First-principles data

At the r²SCAN on HSE06 geometries level, boron incorporated on the gallium sublattice next to the nitrogen self-interstitial in wurtzite gallium mononitride (space group P63mc, hexagonal) (charge +1, spin 1, about Cs symmetry, nucleus: Ga with 4 N at 1.90 to 1.96 Å, 2.74 Å from the atom with the most spin, mean of 2 alike) shows a quadrupole coupling eQVzz/h of ⁶⁹Ga of 42.6 MHz and a net spin on the atom (in its Voronoi cell) of 0.033 electrons.

At the r²SCAN on HSE06 geometries level, fluorine incorporated on the oxygen sublattice next to the fluorine interstitial in indium gallium zinc oxide (space group P2/m, monoclinic) (Ga and Zn ordered in rows, charge +2, spin 1, on the O site with 2 Ga and 2 Zn at a mean 1.99 Å, about C1 symmetry, nucleus: Ga with 5 O at 1.87 to 2.07 Å, 1.94 Å from the atom with the most spin) (remark: the defect's images may have set the spin's place) shows a quadrupole coupling eQVzz/h of ⁶⁹Ga of 16.3 MHz and a net spin on the atom (in its Voronoi cell) of -0.008 electrons.

At the PBEsol on HSE06 geometries level, a vacancy of Ga in beta-Ga2O3 (space group C2/m) (charge 0, spin 1/2, on the Ga site with 4 O at a mean 1.84 Å, about C1 symmetry, nucleus: Ga with 4 O at 1.80 to 1.99 Å, 2.76 Å from the atom with the most spin) (remark: this charge is never the stable one) shows a quadrupole coupling eQVzz/h of ⁶⁹Ga of 46.8 MHz and a net spin on the atom (in its Voronoi cell) of 0.000 electrons.